{"compound": "GdThN₂", "space_group": "R3̄m", "method": "r2SCAN meta-GGA", "formation energy [eV/atom]": -1.75}